First-principles data

[PBE] Fe2Mn (010) (space group #65), 8.0 Å film: surface energy = 2.54 J/m²
[r²SCAN] HfMoCN (space group P3m1), (11-20) surface, 5.9 Å film: surface energy = 2.74 J/m²
[PBE] ordered WGe0.5Si1.5 (010) (space group #38), 9.2 Å film: surface energy = 2.05 J/m²
[MACE-MPA-0 (machine-learned potential)] Pt2Mo-type Ni2V (100), 7.5 Å film: surface energy = 2.65 J/m²
[PBE] ordered CuIn0.5Al0.5O2 (11-20) (space group #166), 4.6 Å film (remark: doubtful: it includes the strain energy of another functional's geometry): surface energy = 0.86 J/m²
[MACE-MPA-0 (machine-learned potential)] alpha-VSr2O4 (001), 6.4 Å film: surface energy = 0.61 J/m²
[LDA] PbTi3 (0001) (space group #194), 9.5 Å film (remark: doubtful: it includes the strain energy of another functional's geometry): surface energy = 1.75 J/m²
[EAM (force field)] W2Ti (0001) (space group #164), 16.5 Å film: surface energy = 2.79 J/m²
[PBEsol] silver metagermanate (Ag2GeO3) (space group #59), (100) surface plane, 4.6 Å film: surface energy = 0.78 J/m²
[LDA] yttrium oxytelluride (Y2O2Te) (space group #139), (100) surface plane, 9.7 Å film (remark: doubtful: it includes the strain energy of another functional's geometry): surface energy = 1.45 J/m²
[PBEsol] MgZr2O5 (space group Cmcm), (001) surface, 10.4 Å film: surface energy = 1.63 J/m²
[LAK] galena (lead monosulfide) (space group #225), (001) surface plane, 5.9 Å film (remark: doubtful: it includes the strain energy of another functional's geometry): surface energy = 0.14 J/m²
[PBEsol] Pb4InTe5 (100) (space group #139), 6.8 Å film: surface energy = 0.45 J/m²
[PBEsol] AuPt (110) (space group #123), 8.0 Å film (remark: doubtful: it includes the strain energy of another functional's geometry): surface energy = 1.71 J/m²
[LDA] TiVSi4 (space group P21/m), (010) surface, 5.3 Å film (remark: doubtful: it includes the strain energy of another functional's geometry): surface energy = 1.99 J/m²
[EAM (force field)] CuAgCo2 (010) (space group #8), 5.2 Å film: surface energy = 1.63 J/m²
[PBE+D3(BJ)] AgCuO4 (space group Imma), (110) surface, 6.1 Å film (remark: doubtful: it includes the strain energy of another functional's geometry): surface energy = 0.48 J/m²
[PBE] CdSnS3 (space group R-3), (11-20) surface, 9.9 Å film: surface energy = 0.26 J/m²
[PBEsol] Zr2HfCN2 (10-10) (space group #164), 8.4 Å film: surface energy = 2.95 J/m²
[LDA] magnesium metagermanate ilmenite (0001), 9.3 Å film (remark: doubtful: it includes the strain energy of another functional's geometry): surface energy = 1.31 J/m²
[PBE] tetragonal tungsten silicide (001) (space group #139), 15.6 Å film (remark: doubtful: it includes the strain energy of another functional's geometry): surface energy = 2.52 J/m²
[MACE-MPA-0 (machine-learned potential)] PtBiTe (space group P213), (001) surface, 6.8 Å film: surface energy = 0.35 J/m²
[PET-MAD-S 1.6 (machine-learned potential)] SnSi2CGe2 (010) (space group #8), 7.4 Å film: surface energy = 0.88 J/m²
[PET-OMat-S (machine-learned potential)] beta-gallium sesquiselenide (010), 11.7 Å film: surface energy = 0.28 J/m²
[SevenNet-l3i5 (machine-learned potential)] Ni2Ir3 (100) (space group #12), 7.5 Å film: surface energy = 2.54 J/m²
[rSCAN] GaInS3 (010) (space group #9), 10.0 Å film (remark: doubtful: it includes the strain energy of another functional's geometry): surface energy = 0.69 J/m²
[r²SCAN] hexagonal close-packed titanium (0001), 4.6 Å film (remark: doubtful: it includes the strain energy of another functional's geometry): surface energy = 2.08 J/m²; vs observed: Ti (P63/mmc): mean surface energy = 1.7 J/m²
[PET-OMAD-S (machine-learned potential)] MgBaSi (100) (space group #129), 4.6 Å film: surface energy = 0.57 J/m²
[r2SCAN+D3(BJ)] CuAl2 (001) (space group #71), 8.3 Å film (remark: doubtful: it includes the strain energy of another functional's geometry): surface energy = 1.28 J/m²
[MACE-MPA-0 (machine-learned potential)] SnCuNi2 (100) (space group #40), 6.5 Å film: surface energy = 1.18 J/m²
[CHGNet 0.3.0 (machine-learned potential)] α-cristobalite silicon(IV) oxide (001) (space group #92), 8.9 Å film: surface energy = 1.86 J/m²; vs observed: SiO2 (amorphous): mean surface energy = 0.27 J/m² (surface enthalpy)
[PBE] BeTe (space group F-43m), (110) surface, 6.0 Å film (remark: doubtful: it includes the strain energy of another functional's geometry): surface energy = 0.43 J/m²